crystal; symmetry; case; method; remark; defect formation enthalpy ΔHf [eV]
rock-salt GaN; Fm-3m; neutral N vacancy, 32-atom cell, Ga-rich; PBEsol; doubtful: it includes the strain energy of another functional's geometry; 1.77
InAlO3; No. 161; neutral aluminum vacancy, 40-atom cell, from the pure elements; PBE+D3(BJ); doubtful: it includes the strain energy of another functional's geometry; 12.34
In4Te2SeS; No. 156; neutral tellurium-on-indium antisite defect (site 1 of 4), 32-atom cell, from the pure elements; PBE+D3(BJ); -; 2.10
delta′-NbN; P63/mmc; neutral N vacancy, 36-atom cell, N-rich; PBEsol; -; 3.15
B2SbAs; No. 160; neutral boron vacancy (next to 1 As and 3 Sb), 32-atom cell, from the pure elements; r2SCAN; -; 0.83
ordered GaTe0.5Se0.5; -; neutral gallium-on-selenium antisite defect in a sheet, 36-atom cell, from the pure elements; PET-OMat-S (machine-learned potential); -; 2.27
Cd4SSe3; Cm; neutral Se-on-S antisite, 32-atom cell, from the pure elements; r2SCAN; doubtful: it includes the strain energy of another functional's geometry; 0.17
ordered Ge0.5Si2.5N4; No. 82; neutral silicon vacancy (site 1 of 2), 28-atom cell, from the pure elements; PBE; -; 9.75
Si6C5Ge; P1; neutral Ge-on-C antisite (site 1 of 5), 24-atom cell, from the pure elements; PBE+D3(BJ); doubtful: it includes the strain energy of another functional's geometry; 2.34
Zr2SiGeO8; C2; neutral O vacancy (next to 1 Si), 24-atom cell, from the pure elements; r2SCAN; -; 6.31
KSb2; No. 227; neutral potassium vacancy, 24-atom cell, K-rich; MACE-MPA-0 (machine-learned potential); doubtful: the cell's symmetry or starting geometry may have kept it from a lower structure; 0.90
PtTe; No. 166; neutral tellurium vacancy, 28-atom cell, Pt-rich; MACE-MPA-0 (machine-learned potential); doubtful: it includes the strain energy of another functional's geometry; 1.34
Ga2InAs2Sb; No. 156; neutral indium-on-arsenic antisite defect (next to 1 Ga and 3 In), 24-atom cell, from the pure elements; PBEsol; -; 1.86
1T-HfS2; -; neutral hafnium vacancy, under -3% of biaxial strain in the (0001) plane, 27-atom cell, Hf-rich; LDA; doubtful: it includes the strain energy of another functional's geometry; 7.27
WTaCN; No. 25; neutral tungsten vacancy, 32-atom cell, from the pure elements; SevenNet-l3i5 (machine-learned potential); -; 2.03
Ge3C2S2; No. 143; neutral carbon self-interstitial, 28-atom cell, from the pure elements; BLYP; doubtful: it includes the strain energy of another functional's geometry; 1.00
Pb3CdTe4; R-3m; neutral Pb-on-Te antisite (next to 6 Pb), 32-atom cell, from the pure elements; LDA; doubtful: it includes the strain energy of another functional's geometry; 1.89
Cd5Mg3Se2Te6; No. 160; neutral selenium vacancy (next to 4 Cd), 48-atom cell, from the pure elements; PBE; doubtful: it includes the strain energy of another functional's geometry; 2.21
Mg2AsI; No. 160; neutral magnesium vacancy (4-fold site), 28-atom cell, from the pure elements; LDA; -; 1.81
ordered GaSe0.75S0.25; No. 156; neutral selenium-on-sulfur antisite defect, 32-atom cell, from the pure elements; r2SCAN+D3(BJ); doubtful: it includes the strain energy of another functional's geometry; 0.22
Ge5Si7; No. 156; neutral germanium vacancy (site 1 of 5), 36-atom cell, Ge-rich; PBEsol; -; 3.23
ordered Ge1.5Si1.5N4; No. 5; neutral nitrogen vacancy (site 3 of 4), 28-atom cell, from the pure elements; PBEsol; doubtful: it includes the strain energy of another functional's geometry; 4.18
ordered Ge0.4Sn0.6; No. 12; neutral tin vacancy (next to 4 Sn), 30-atom cell, Sn-rich; r2SCAN; -; 1.55
NiLuP; No. 216; neutral lutetium vacancy, 24-atom cell, from the pure elements; PBEsol; -; 1.37